Crystal; Space group; Method; Result
tetragonal perovskite VPbO3; -; r²SCAN+rVV10; calculated minimum direct band gap 1.19 eV
AlLiS2; I-42d, no. 122; DFT-HSE06; calculated minimum direct band gap 4.56 eV
NiSr2SiO5; P4/mmm, no. 123; DFT-r2SCAN; calculated minimum direct band gap 0.54 eV
double perovskite MoCaBa2O6; -; DFT-r2SCAN; calculated minimum direct band gap 2.55 eV
BiAuCs2; Cmcm, no. 63; DFT-HSE06; calculated minimum direct band gap 1.51 eV
GaInMgTe4; R3m, no. 160; DFT-HSE06; calculated minimum direct band gap 0.66 eV
Rb2CuI3; Pnma; HSEsol; "calculated minimum direct band gap 3.54 eV; calculated energy gap including spin-orbit interaction 3.35 eV; theoretical density 4.41 g/cc; decomposition energy (negative if stable) 3 meV per atom"
VCaLi3N3; R-3, no. 148; DFT-HSE06; calculated minimum direct band gap 3.66 eV
FeCuLuCaO5; Pmmm, no. 47; r²SCAN+U; calculated minimum direct band gap 1.37 eV
SnGa2Ge2Te3; R3m, no. 160; DFT-HSE06; calculated minimum direct band gap 0.47 eV
InScSe2; R-3m, no. 166; DFT-HSE06; calculated minimum direct band gap 1.45 eV
monoclinic WCoSr2O6; -; r²SCAN+U; calculated minimum direct band gap 2.64 eV
GaAgI4; Pmn21, no. 31; DFT-HSE06; calculated minimum direct band gap 3.19 eV
HgBaTe2; C2/m, no. 12; DFT-HSE06; calculated minimum direct band gap 1.86 eV
GaGe2Sb; Pmn21, no. 31; DFT-HSE06; calculated minimum direct band gap 0.40 eV
Al2InAgTe5; P1, no. 1; DFT-HSE06; "calculated minimum direct band gap 1.95 eV; theoretical density 5.13 g/cc; decomposition energy (negative if stable) 1 meV per atom"